DFT results

r2SCAN gives a (11-20)-oriented CrCuSe2 surface [R3m] (7.4 Å thick layer) an electronic DOS in a window of about ±0.2 eV centered on the Fermi energy of 0.196 states/eV per atom, a spin polarisation near the Fermi level of 100 % and a highest spin magnetic moment among all atomic sites of 3.359 μB. LDA gives a (001) film of Mg2Zn (about 14 Å thick, with In for the outermost Mg) (remark: doubtful) an electronic DOS in a window of about ±0.2 eV centered on the Fermi energy of 0.386 states/eV per atom. r2SCAN predicts that a (110)-oriented NiPtV surface [Pmmm] (6.4 Å thick layer) has an electronic DOS in a window of about ±0.2 eV centered on the Fermi energy of 0.716 states/eV per atom. PBEsol predicts that NbHfS4 [P2/m] has an electronic DOS in a window of about ±0.2 eV centered on the Fermi energy of 0.376 states/eV per atom. PBEsol predicts that a (100)-oriented ordered Ta0.5Nb0.5Se4 surface [P422] (17.7 Å thick layer) has an electronic DOS in a window of about ±0.2 eV centered on the Fermi energy of 0.282 states/eV per atom. PBE gives Pt2LaSi2 [P4/nmm] an electronic DOS in a window of about ±0.2 eV centered on the Fermi energy of 0.523 states/eV per atom. rev-vdW-DF2 predicts that 1T-VTe2 [P-3m1] has an electronic DOS in a window of about ±0.2 eV centered on the Fermi energy of 0.741 states/eV per atom, an average Fermi velocity of 2.862 10⁵ m/s, a spin polarisation near the Fermi level of 6.48 % and a highest spin magnetic moment among all atomic sites of 0.788 μB. PBE predicts that a (100)-oriented W3Ge2Si4 surface [C2/m] (5.9 Å thick layer) has an electronic DOS in a window of about ±0.2 eV centered on the Fermi energy of 0.430 states/eV per atom. r²SCAN+SOC predicts that a (100)-oriented WGeSi surface [I4mm] (9.8 Å thick layer) has an electronic DOS in a window of about ±0.2 eV centered on the Fermi energy of 0.527 states/eV per atom. PBE gives a (110)-oriented MoTi surface [C2/m] (9.8 Å thick layer) an electronic DOS in a window of about ±0.2 eV centered on the Fermi energy of 1.196 states/eV per atom. LDA predicts that a (110)-oriented ordered Hf0.5Zr0.5C surface [P4/mmm] (11.5 Å thick layer) has an electronic DOS in a window of about ±0.2 eV centered on the Fermi energy of 0.194 states/eV per atom. PBE predicts that ordered Hf0.5Ti0.5C [R-3m] has an electronic DOS in a window of about ±0.2 eV centered on the Fermi energy of 0.144 states/eV per atom. PBE predicts that a (11-20)-oriented OsLiO3 surface [R-3c] (5.1 Å thick layer) has an electronic DOS in a window of about ±0.2 eV centered on the Fermi energy of 0.632 states/eV per atom. r²SCAN+SOC predicts that a (010)-oriented Mo2WTa surface [Cmm2] (9.1 Å thick layer) has an electronic DOS in a window of about ±0.2 eV centered on the Fermi energy of 0.713 states/eV per atom. PBEsol predicts that a (001)-oriented Ir surface (15.3 Å thick layer) has an electronic DOS in a window of about ±0.2 eV centered on the Fermi energy of 1.054 states/eV per atom. PBEsol gives a (10-10)-oriented hexagonal FeGe surface [P6/mmm] (15.6 Å thick layer) an electronic DOS in a window of about ±0.2 eV centered on the Fermi energy of 0.841 states/eV per atom, a spin polarisation near the Fermi level of -37.12 % and a highest spin magnetic moment among all atomic sites of 1.704 μB. LDA predicts that a (100)-oriented Al2CuTi surface [Pmn21] (8.2 Å thick layer) has an electronic DOS in a window of about ±0.2 eV centered on the Fermi energy of 0.707 states/eV per atom. rev-vdW-DF2 gives ReMoSe4 [Cm] an electronic DOS in a window of about ±0.2 eV centered on the Fermi energy of 0.412 states/eV per atom. PBE gives a (10-10)-oriented alpha-NiS surface (12.0 Å thick layer) an electronic DOS in a window of about ±0.2 eV centered on the Fermi energy of 0.728 states/eV per atom. PBEsol predicts that the (111) surface of fluorite-type CoSi2 [Fm-3m] (15.4 Å film) has an electronic DOS in a window of about ±0.2 eV centered on the Fermi energy of 0.470 states/eV per atom. r2SCAN gives the (100) surface of RhNiAs [P4/nmm] (8.9 Å film) an electronic DOS in a window of about ±0.2 eV centered on the Fermi energy of 0.501 states/eV per atom. PBE gives a (10-10)-oriented δ-Al3Ni2 surface (10.5 Å thick layer) an electronic DOS in a window of about ±0.2 eV centered on the Fermi energy of 0.431 states/eV per atom. PBE gives a (110)-oriented Mo surface (20.1 Å thick layer) an electronic DOS in a window of about ±0.2 eV centered on the Fermi energy of 0.769 states/eV per atom. PBEsol gives the (001) surface of C49 TiSi2 [Cmcm] (3.6 Å film) an electronic DOS in a window of about ±0.2 eV centered on the Fermi energy of 0.670 states/eV per atom. PBE predicts that a (010)-oriented NiPdSi2 surface [P21/m] (5.1 Å thick layer) has an electronic DOS in a window of about ±0.2 eV centered on the Fermi energy of 0.374 states/eV per atom. PBE predicts that a (11-20)-oriented ordered W0.5Mo0.5N surface [P-6m2] (5.7 Å thick layer) has an electronic DOS in a window of about ±0.2 eV centered on the Fermi energy of 0.386 states/eV per atom. PBE predicts that SnMn3 [P63/mmc] (remark: doubtful) has an electronic DOS in a window of about ±0.2 eV centered on the Fermi energy of 0.779 states/eV per atom and a spin polarisation near the Fermi level of -7.01 %. PBE gives a (111) film of MnNi3 (about 8 Å thick, with Pd for the outermost Ni) an electronic DOS in a window of about ±0.2 eV centered on the Fermi energy of 1.064 states/eV per atom, a spin polarisation near the Fermi level of -15.23 % and a highest spin magnetic moment among all atomic sites of 3.497 μB. r2SCAN predicts that a (11-20)-oriented ZrHfCO surface [R3m] (8.1 Å thick layer) has an electronic DOS in a window of about ±0.2 eV centered on the Fermi energy of 0.484 states/eV per atom. PBEsol predicts that Ta2AsP [Imm2] has an electronic DOS in a window of about ±0.2 eV centered on the Fermi energy of 0.143 states/eV per atom. r2SCAN gives MnTa [Cmmm] an electronic DOS in a window of about ±0.2 eV centered on the Fermi energy of 1.124 states/eV per atom, an average Fermi velocity of 4.160 10⁵ m/s, a spin polarisation near the Fermi level of -8.32 % and a highest spin magnetic moment among all atomic sites of 2.462 μB. PBE gives 4H-Ag an electronic DOS in a window of about ±0.2 eV centered on the Fermi energy of 0.276 states/eV per atom and an average Fermi velocity of 13.71 10⁵ m/s.